Calculations on the (100) surface of La5Ir2O12 (C2/m) (ending in 2 La over 4 O) with r²SCAN yield a displacement of surface lanthanum atoms away from the middle of the slab of -0.25 Å.
Calculations on the (001) surface of ThTe2I2 (C2/m) (ending in Te over 2 I) with r²SCAN+rVV10 yield a work of cleavage of 14.7 meV/Å^2 and a directionally averaged tensile surface stress of 0.0 N/m.
Calculations on a statistically disordered mixed crystal of BaxCa1−xMoO4 (x = 0.35) (I41/a, No. 88) with r²SCAN yield an E_mix of 22.5 meV/atom, a mixing enthalpy interaction parameter of 0.593 eV per shared site, a ρ_calc of 4.54 g/cm^3 and a relative volume of mixing ΔV_mix/V_Vegard of 0.3 %.
With r²SCAN+rVV10, we obtain for a statistically disordered mixed crystal of TixZr1−xS2 (x = 0.487) (P-3m1, No. 164) an E_mix of 19.4 meV/atom, a mixing enthalpy interaction parameter of 0.233 eV per shared site, a ρ_calc of 3.51 g/cm^3 and a relative volume of mixing ΔV_mix/V_Vegard of 0.4 %.
Calculations on Mo incorporated on the In sublattice adjacent to C incorporated on the O sublattice (Mo_In–C_O) in bixbyite In2O3 (Ia-3, No. 206) with HSE (remark: the host may rearrange around C_O–Mo_In(+8); C_O–Mo_In(+8) may not be converged; C_O(+5) may not be converged; a level of C_O–Mo_In may be missing) yield an association energy (positive means attraction) for (C_O-Mo_In)^{••••••••} formed from C_O^{•••••} + Mo_In^{•••} of -4.45 eV.
With r²SCAN+U, we obtain for the (110) surface of FeV2O4 (I41/a) (ending in half a plane of Fe over V2O4) an on-site magnetic moment μ of the outermost Fe atoms of 3.16 μ_B and an on-site magnetic moment μ of the outermost V atoms of 1.48 μ_B.
With HSE, we obtain for a BaCuS4Ta(111) slab (P21/m, No. 11) (terminated by CuS over S and S, from the bulk band edges) an ionization potential (IP) of 5.86 eV.
Calculations on a Fe2Sc(110) slab (Fd-3m, No. 227) (terminated by half a layer of Fe over ScFe) with r²SCAN yield a work function of 3.69 eV.
Calculations on N vacancy in Sr7GeN6 (Pbcn) (site 8d at 0.04 0.4 0.36) with r²SCAN with HSE06 band edges (remark: further charges may be stable) yield an E_ZPL (electron capture, initial charge +2) of 1.26 eV, a relaxation energy for electron capture in charge state +2 of 0.54 eV, a ⟨ħω⟩ (e⁻ capture, initial q = +2) of 41 meV, a lower limit of the Huang-Rhys parameter for electron capture at q = +2 of 13.4, a classical electron capture barrier ΔE_b (initial charge +2) of 0.24 eV and a luminescence peak if a centre of charge +2 captures an electron radiatively of 0.72 eV.
Calculations on Co incorporated on the Ti sublattice (Co_Ti) in N6Sr5Ti2 (C2/c, No. 15) (in the growth limit that most favours this defect) with r²SCAN with HSE06 band edges (remark: further charges may be stable) yield an E_form at the VBM (q = +3) of 0.31 eV, an E_form at the VBM (q = +2) of -0.30 eV, an E_form at the VBM (q = +1) of 0.15 eV, an E_form at the VBM (q = 0) of 1.05 eV, an E_form at the VBM (q = -1) of 2.60 eV and an E_form at the VBM (q = -2) of 4.81 eV.
Calculations on a Ba3P2(111) slab (Ia-3, No. 206) (terminated by 3 Ba over 3 Ba and 3 Ba, from the bulk band edges) with r²SCAN+rVV10 yield an electron affinity of 1.29 eV.
Calculations on a Cu monovacancy (V_Cu) in BCuSSe (Cc, No. 9) with DD-RSH-CAM yield an acceptor ionization energy (−1/0) of 0.07 eV and a (−1/0) acceptor level below the conduction band of 2.61 eV.
With r²SCAN with HSE06 band edges, we obtain for a Zn self-interstitial (Zn_i) in α-O6P2Zn (remark: further charges may be stable) a number of unpaired electrons in the +2 charge state of 0.00, a number of unpaired electrons in the +1 charge state of 1 and a number of unpaired electrons in the 0 charge state of 0.00.
With r²SCAN, we obtain for a gamma-O5Ti3(001) slab (C2/c, No. 15) (terminated by half a layer of Ti over O, O, Ti and O) a surface formation energy of 1.32 J/m^2.
Calculations on H in an interstitial position adjacent to C incorporated on the N sublattice (H_i–C_N) in hexagonal GaN with HSE (remark: the host may rearrange around C_N(+3)) yield an association energy (positive means attraction) for Fermi level at the valence band maximum of 0.15 eV.
Calculations on a vanadium-on-Hf antisite defect in HfO7V2 (Pa-3, No. 205) with r²SCAN with HSE06 band edges yield a number of unpaired electrons in the +1 charge state of 0.00, a number of unpaired electrons in the 0 charge state of 1, a number of unpaired electrons in the -1 charge state of 2 and a number of unpaired electrons in the -2 charge state of 3.